Computed values

r²SCAN on HSE06 geometries predicts that Au on Si's site in 3C-SiC in F-43m (3C polytype, charge 0, spin 3/2, about Td symmetry, nucleus: C with 4 Si at 1.88 to 1.89 Å, 4.78 Å from the atom with the most spin, mean of 12 alike) has a net unpaired spin inside the atomic Voronoi polyhedron of 0.037 electrons.

r²SCAN on HSE06 geometries gives a nearest-neighbor C(O)–Ta(Hf) pair in baddeleyite-type hafnium dioxide (charge -2, spin 1/2, on the O site with 4 Hf at a mean 2.20 Å, about C1 symmetry, nucleus: Ta with 1 C at 2.03 Å and 6 O at 2.08 to 2.28 Å, part of the defect and with the most spin) a net unpaired spin inside the atomic Voronoi polyhedron of 0.545 electrons.

r²SCAN on HSE06 geometries gives a nearest-neighbor N(O)–Cuᵢ pair in α-aluminium oxide in R3̄c (charge +3, spin 3/2, about C1 symmetry, nucleus: O with 4 Al at 1.90 to 2.13 Å and 1 Cu at 1.92 Å, 2.74 Å from the atom with the most spin, mean of 2 alike) a net unpaired spin inside the atomic Voronoi polyhedron of 0.154 electrons.

DD-PBE0 on HSE06 geometries predicts that a nearest-neighbor N(As)–O(As) pair in zinc-blende gallium(III) arsenide in F4̄3m (charge 0, spin 1/2, about Cs symmetry, nucleus: Ga with 4 As at 2.45 to 2.46 Å, 4.06 Å from the atom with the most spin, mean of 2 alike) (remark: this charge is never the stable one) has a net unpaired spin inside the atomic Voronoi polyhedron of 0.022 electrons.

r²SCAN on HSE06 geometries predicts that C on N's site next to Ga on Al's site in wurtzite AlN in P63mc (charge +1, spin 1, about C1 symmetry, nucleus: C with 3 Al at 1.98 to 2.15 Å and 1 Ga at 2.00 Å, part of the defect and with the most spin) has a net unpaired spin inside the atomic Voronoi polyhedron of 1.162 electrons.

PBEsol on HSE06 geometries gives Au on In's site in zinc-blende InP in F-43m (charge +1, spin 3/2, about Td symmetry, nucleus: In with 4 P at 2.55 to 2.59 Å, 4.14 Å from the atom with the most spin, mean of 12 alike) (remark: the ground state is unsure; a mean over unlike nuclei or directions; not a gapped ground state in this method) a net unpaired spin inside the atomic Voronoi polyhedron of 0.015 electrons.

DD-PBE0 on HSE06 geometries predicts that a nearest-neighbor Si(N)–Ti(Si) pair in beta-trisilicon tetranitride in P6₃/m (charge +2, spin 3/2, on the N site with 3 Si at a mean 1.74 Å, about Cs symmetry, nucleus: Si with 4 N at 1.73 to 1.74 Å, 4.85 Å from the atom with the most spin, mean of 2 alike) (remark: the ground state is unsure) has a net unpaired spin inside the atomic Voronoi polyhedron of 0.008 electrons.

DD-PBE0 on HSE06 geometries gives a nearest-neighbor Ti(Hf)–V(Si) pair in zircon-type hafnium orthosilicate (charge -3, spin 1/2, about Cs symmetry, nucleus: Hf with 8 O at 1.97 to 2.40 Å, 2.12 Å from the atom with the most spin) a net unpaired spin inside the atomic Voronoi polyhedron of -0.006 electrons.

r²SCAN on HSE06 geometries gives a nearest-neighbor F(O)–V(Y) pair in cubic yttrium(III) oxide in Ia3̄ (charge -1, spin 1/2, on the Y site with 6 O at a mean 2.28 Å, about C1 symmetry, nucleus: Y with 6 O at 2.21 to 2.37 Å, 2.28 Å from the atom with the most spin) (remark: this charge is never the stable one) a net unpaired spin inside the atomic Voronoi polyhedron of -0.011 electrons.

DD-PBE0 on HSE06 geometries predicts that Al on Hf's site next to W on Hf's site in HfZrO4 in Pc (polar orthorhombic phase, Hf and Zr in alternate (001) planes, charge 0, spin 1/2, about C1 symmetry, nucleus: Al with 6 O at 1.89 to 2.13 Å, part of the defect, 3.76 Å from the atom with the most spin) has a net unpaired spin inside the atomic Voronoi polyhedron of 0.000 electrons.

r²SCAN on HSE06 geometries predicts that La on Zr's site next to Ta on Zr's site in monoclinic ZrO2 in P21/c (charge +1, spin 1/2, about C1 symmetry, nucleus: La with 7 O at 2.24 to 2.46 Å, part of the defect, 4.42 Å from the atom with the most spin) (remark: a lower, rearranged state exists) has a net unpaired spin inside the atomic Voronoi polyhedron of 0.019 electrons.

DD-PBE0 on HSE06 geometries gives a nearest-neighbor Cd(Ga)–V(P) pair in zinc-blende gallium(III) phosphide (charge +1, spin 1/2, about Cs symmetry, nucleus: Ga with 4 P at 2.36 to 2.39 Å, 3.68 Å from the atom with the most spin, mean of 2 alike, the lower in isotropic coupling's size of 2 such) (remark: this charge is never the stable one) a net unpaired spin inside the atomic Voronoi polyhedron of 0.007 electrons.

PBEsol on HSE06 geometries gives the point defect Hg(Ge) in diamond-cubic germanium (at the measured lattice, charge -1, spin 1/2, about Cs symmetry, nucleus: Ge with 4 Ge at 2.44 to 2.45 Å, 3.94 Å from the atom with the most spin) (remark: probably depends on the cell's size; sensitive to the k-mesh) a net unpaired spin inside the atomic Voronoi polyhedron of 0.019 electrons.

PBEsol on HSE06 geometries gives a nearest-neighbor Al(Si)–Al(Si) pair in zircon-type ZrSiO₄ (charge -1, spin 1/2, about Cs symmetry, nucleus: Si with 4 O at 1.62 to 1.63 Å, 3.55 Å from the atom with the most spin, mean of 2 alike) (remark: this charge is never the stable one) a net unpaired spin inside the atomic Voronoi polyhedron of -0.001 electrons.

PBEsol on HSE06 geometries predicts that a nearest-neighbor S(Si)–S(Si) pair in diamond cubic elemental silicon (charge +1, spin 1/2, about D3d symmetry, nucleus: Si with 4 Si at 2.35 to 2.37 Å, 5.91 Å from the atom with the most spin, mean of 12 alike) (remark: probably depends on the cell's size; sensitive to the k-mesh) has a net unpaired spin inside the atomic Voronoi polyhedron of 0.006 electrons.

HSE gives a nearest-neighbor Al(Ga)–Ca(Ga) pair in wurtzite gallium(III) nitride in P6₃mc (charge +1, spin 1, about C1 symmetry, nucleus: Ca with 4 N at 2.19 to 2.27 Å, part of the defect, 2.27 Å from the atom with the most spin) a net unpaired spin inside the atomic Voronoi polyhedron of 0.086 electrons, an atomic s spin population ρs (PAW sphere) of 0.012 electrons, a p contribution to the site's PAW-sphere spin magnetisation of 0.020 electrons and a d-projected spin magnetization within the atom's PAW sphere of 0.058 electrons.